Sc4In2O9 (space group P-3c1, No. 165), (01-12)-oriented surface by the study of adsorption in HSE06 (starting from r²SCAN's structures) -> ΔE_F* (HSE06) 1.12 eV